Computed values

At the r2SCAN+rVV10//rev-vdW-DF2 level, adsorbed CO2 on Ru(10-11) (remark: the same calculation in rev-vdW-DF2 missed its lab check on binding energies) shows a Gibbs adsorption energy within the harmonic approximation at 200 °C and 10 Pa of 0.03 eV, a Gibbs adsorption energy within the harmonic approximation at 300 °C and 10 Pa of 0.28 eV and a Gibbs adsorption energy within the harmonic approximation at 400 °C and 10 Pa of 0.53 eV.
At the rev-vdW-DF2 level, adsorbed POF3 on Co(0001) (remark: this method missed its lab check on binding energies; some starts fell apart, so it may be short-lived) shows a Gibbs adsorption energy within the harmonic approximation at 200 °C and 10 Pa of 0.82 eV, a Gibbs adsorption energy within the harmonic approximation at 300 °C and 10 Pa of 1.04 eV and a Gibbs adsorption energy within the harmonic approximation at 400 °C and 10 Pa of 1.26 eV.
At the rev-vdW-DF2 level, adsorbed H2O on Rh(111) (remark: this method missed its lab check on binding energies) shows a Gibbs adsorption energy within the harmonic approximation at 200 °C and 10 Pa of 0.54 eV, a Gibbs adsorption energy within the harmonic approximation at 300 °C and 10 Pa of 0.75 eV and a Gibbs adsorption energy within the harmonic approximation at 400 °C and 10 Pa of 0.95 eV.
According to rev-vdW-DF2, AlH2Cp adsorbed on Al/Co-terminated CoAl(110) (remark: this method missed its lab check on binding energies) has a Gibbs adsorption energy within the harmonic approximation at 200 °C and 10 Pa of -2.43 eV, a Gibbs adsorption energy within the harmonic approximation at 300 °C and 10 Pa of -2.12 eV and a Gibbs adsorption energy within the harmonic approximation at 400 °C and 10 Pa of -1.81 eV.
At the RPBE//rev-vdW-DF2 level, atomic F adsorbed on Si-terminated ZrSi2(021) (axes c < a < b) (remark: the same calculation in rev-vdW-DF2 missed its lab check on binding energies) shows a Gibbs adsorption energy within the harmonic approximation at 200 °C and 10 Pa of -3.83 eV, a Gibbs adsorption energy within the harmonic approximation at 300 °C and 10 Pa of -3.62 eV and a Gibbs adsorption energy within the harmonic approximation at 400 °C and 10 Pa of -3.40 eV.
At the rev-vdW-DF2 level, CH3CHCH2 adsorbed on Al-terminated RuAl(100) (remark: this method missed its lab check on binding energies) shows a Gibbs adsorption energy within the harmonic approximation at 200 °C and 10 Pa of 0.39 eV, a Gibbs adsorption energy within the harmonic approximation at 300 °C and 10 Pa of 0.65 eV and a Gibbs adsorption energy within the harmonic approximation at 400 °C and 10 Pa of 0.91 eV.
At the rev-vdW-DF2 level, Si2H6 on the Ni/Si-terminated NiSi(010) surface (b < a < c setting) (remark: this method missed its lab check on binding energies) shows a Gibbs adsorption energy within the harmonic approximation at 200 °C and 10 Pa of 0.24 eV, a Gibbs adsorption energy within the harmonic approximation at 300 °C and 10 Pa of 0.48 eV and a Gibbs adsorption energy within the harmonic approximation at 400 °C and 10 Pa of 0.73 eV.
At the rev-vdW-DF2 level, CH3OH adsorbed on Ni-terminated δ-Ni2Si(100) (axes b < a < c) (remark: this method missed its lab check on binding energies) shows a Gibbs adsorption energy within the harmonic approximation at 200 °C and 10 Pa of 0.35 eV, a Gibbs adsorption energy within the harmonic approximation at 300 °C and 10 Pa of 0.58 eV and a Gibbs adsorption energy within the harmonic approximation at 400 °C and 10 Pa of 0.81 eV.
At the optB88-vdW//rev-vdW-DF2 level, the Si(CH3)3(OC(CF3)(CHC(CF3)(O)))/Ir(111) adsorption system (remark: the same calculation in rev-vdW-DF2 missed its lab check on binding energies) shows a Gibbs adsorption energy within the harmonic approximation at 200 °C and 10 Pa of -0.52 eV, a Gibbs adsorption energy within the harmonic approximation at 300 °C and 10 Pa of -0.18 eV and a Gibbs adsorption energy within the harmonic approximation at 400 °C and 10 Pa of 0.17 eV.
At the optB88-vdW//rev-vdW-DF2 level, cyclo[CH(SiI3)CHCHCHCH] on Si-terminated C54 TiSi2(111) (remark: the same calculation in rev-vdW-DF2 missed its lab check on binding energies) shows a Gibbs adsorption energy within the harmonic approximation at 200 °C and 10 Pa of 0.45 eV, a Gibbs adsorption energy within the harmonic approximation at 300 °C and 10 Pa of 0.78 eV and a Gibbs adsorption energy within the harmonic approximation at 400 °C and 10 Pa of 1.10 eV.
According to optB88-vdW//rev-vdW-DF2, adsorbed CH3NC(CH3)NCH2 on Ni(111) (remark: the same calculation in rev-vdW-DF2 missed its lab check on binding energies) has a Gibbs adsorption energy within the harmonic approximation at 200 °C and 10 Pa of -1.14 eV, a Gibbs adsorption energy within the harmonic approximation at 300 °C and 10 Pa of -0.84 eV and a Gibbs adsorption energy within the harmonic approximation at 400 °C and 10 Pa of -0.55 eV.
According to RPBE//rev-vdW-DF2, adsorbed WO2Cl2 on W(110) (remark: the same calculation in rev-vdW-DF2 missed its lab check on binding energies; a pose with a barely broken bond is lower; some starts fell apart, so it may be short-lived) has a Gibbs adsorption energy within the harmonic approximation at 200 °C and 10 Pa of -0.90 eV, a Gibbs adsorption energy within the harmonic approximation at 300 °C and 10 Pa of -0.62 eV and a Gibbs adsorption energy within the harmonic approximation at 400 °C and 10 Pa of -0.34 eV.
According to r2SCAN+rVV10//rev-vdW-DF2, adsorbed CH3C(O)CHCO on Cu(111) (remark: the same calculation in rev-vdW-DF2 missed its lab check on binding energies) has a Gibbs adsorption energy within the harmonic approximation at 200 °C and 10 Pa of 0.00 eV, a Gibbs adsorption energy within the harmonic approximation at 300 °C and 10 Pa of 0.29 eV and a Gibbs adsorption energy within the harmonic approximation at 400 °C and 10 Pa of 0.57 eV.
At the rev-vdW-DF2 level, CH3NH2* on Si-terminated IrSi(011) (setting with b < a < c) (remark: this method missed its lab check on binding energies) shows a Gibbs adsorption energy within the harmonic approximation at 200 °C and 10 Pa of -0.29 eV, a Gibbs adsorption energy within the harmonic approximation at 300 °C and 10 Pa of -0.04 eV and a Gibbs adsorption energy within the harmonic approximation at 400 °C and 10 Pa of 0.20 eV.
At the optB88-vdW//rev-vdW-DF2 level, CH3Br adsorbed on Mo(111) (remark: the same calculation in rev-vdW-DF2 missed its lab check on binding energies) shows a Gibbs adsorption energy within the harmonic approximation at 200 °C and 10 Pa of 0.32 eV, a Gibbs adsorption energy within the harmonic approximation at 300 °C and 10 Pa of 0.53 eV and a Gibbs adsorption energy within the harmonic approximation at 400 °C and 10 Pa of 0.74 eV.
According to optB88-vdW//rev-vdW-DF2, cyclo[CH(SiI3)CHCHCHCH]* on Si-terminated tetragonal MoSi2(112) (remark: the same calculation in rev-vdW-DF2 missed its lab check on binding energies) has a Gibbs adsorption energy within the harmonic approximation at 200 °C and 10 Pa of -0.63 eV, a Gibbs adsorption energy within the harmonic approximation at 300 °C and 10 Pa of -0.31 eV and a Gibbs adsorption energy within the harmonic approximation at 400 °C and 10 Pa of 0.02 eV.
At the rev-vdW-DF2 level, HF on the mixed aluminum/rhodium-terminated RhAl (110) surface (remark: this method missed its lab check on binding energies) shows a Gibbs adsorption energy within the harmonic approximation at 200 °C and 10 Pa of 0.67 eV, a Gibbs adsorption energy within the harmonic approximation at 300 °C and 10 Pa of 0.85 eV and a Gibbs adsorption energy within the harmonic approximation at 400 °C and 10 Pa of 1.03 eV.
According to r2SCAN+rVV10//rev-vdW-DF2, SiH3N(CH3)2* on Si-terminated PtSi(011) (setting with b < a < c) (remark: the same calculation in rev-vdW-DF2 missed its lab check on binding energies) has a Gibbs adsorption energy within the harmonic approximation at 200 °C and 10 Pa of -0.21 eV, a Gibbs adsorption energy within the harmonic approximation at 300 °C and 10 Pa of 0.07 eV and a Gibbs adsorption energy within the harmonic approximation at 400 °C and 10 Pa of 0.34 eV.
At the r2SCAN+rVV10//rev-vdW-DF2 level, WBr3 adsorbed on Si-terminated tetragonal WSi2(112) (remark: the same calculation in rev-vdW-DF2 missed its lab check on binding energies) shows a Gibbs adsorption energy within the harmonic approximation at 200 °C and 10 Pa of -4.20 eV, a Gibbs adsorption energy within the harmonic approximation at 300 °C and 10 Pa of -3.91 eV and a Gibbs adsorption energy within the harmonic approximation at 400 °C and 10 Pa of -3.62 eV.
According to RPBE//rev-vdW-DF2, Hhfac adsorbed on Al-terminated θ-CuAl2(001) (Hhfac: hexafluoroacetylacetone (enol)) (remark: the same calculation in rev-vdW-DF2 missed its lab check on binding energies) has a Gibbs adsorption energy within the harmonic approximation at 200 °C and 10 Pa of 0.09 eV, a Gibbs adsorption energy within the harmonic approximation at 300 °C and 10 Pa of 0.40 eV and a Gibbs adsorption energy within the harmonic approximation at 400 °C and 10 Pa of 0.71 eV.
At the optB88-vdW//rev-vdW-DF2 level, surface-bound I2 on silicon-terminated TaSi2(10-12) (remark: the same calculation in rev-vdW-DF2 missed its lab check on binding energies) shows a Gibbs adsorption energy within the harmonic approximation at 200 °C and 10 Pa of 0.38 eV, a Gibbs adsorption energy within the harmonic approximation at 300 °C and 10 Pa of 0.60 eV and a Gibbs adsorption energy within the harmonic approximation at 400 °C and 10 Pa of 0.83 eV.
At the optB88-vdW//rev-vdW-DF2 level, surface-bound SiHCl3 on silicon-terminated NiSi2(111) (remark: the same calculation in rev-vdW-DF2 missed its lab check on binding energies) shows a Gibbs adsorption energy within the harmonic approximation at 200 °C and 10 Pa of 0.69 eV, a Gibbs adsorption energy within the harmonic approximation at 300 °C and 10 Pa of 0.92 eV and a Gibbs adsorption energy within the harmonic approximation at 400 °C and 10 Pa of 1.15 eV.
According to optB88-vdW//rev-vdW-DF2, CH4/TiSi(210) (Si termination, lattice parameters b < c < a) (remark: the same calculation in rev-vdW-DF2 missed its lab check on binding energies) has a Gibbs adsorption energy within the harmonic approximation at 200 °C and 10 Pa of 0.70 eV, a Gibbs adsorption energy within the harmonic approximation at 300 °C and 10 Pa of 0.89 eV and a Gibbs adsorption energy within the harmonic approximation at 400 °C and 10 Pa of 1.07 eV.
According to rev-vdW-DF2, adsorbed SiCl3CH2CHCH2 on the Si-terminated (011) surface of MnP-type RhSi (axis convention b < a < c) (remark: this method missed its lab check on binding energies) has a Gibbs adsorption energy within the harmonic approximation at 200 °C and 10 Pa of 0.41 eV, a Gibbs adsorption energy within the harmonic approximation at 300 °C and 10 Pa of 0.72 eV and a Gibbs adsorption energy within the harmonic approximation at 400 °C and 10 Pa of 1.03 eV.